First-principles data

* Zn3AsBr3 in Pm: r2SCAN+rVV10 cell volume per atom 26.7 Å³/atom